Simulation summary

optB88-vdW predicts that tetragonal GaPtLaN (P4/nmm) (+2.4% [100] uniaxial strain, lateral dimensions fixed) has a density of states within about 0.2 eV of the Fermi energy of 0.333 states/eV per atom.